Computed values

With r2SCAN+rVV10 with HSE06 band edges, we obtain for tin-site niobium in 2H-SnS2 (remark: further charges may be stable) an acceptor ionization energy (0/-1) of 1.70 eV and a (0/-1) CTL below the CBM of 0.62 eV.
With HSE, we obtain for antimony on the gallium site in Ga4Sb3As in I-42m, tetragonal a (+2/+1) CTL above the VBM of 0.43 eV, a (+2/+1) CTL below the CBM of 0.45 eV, a (+1/0) CTL above the VBM of 0.78 eV and a donor ionization energy (+1/0) of 0.10 eV.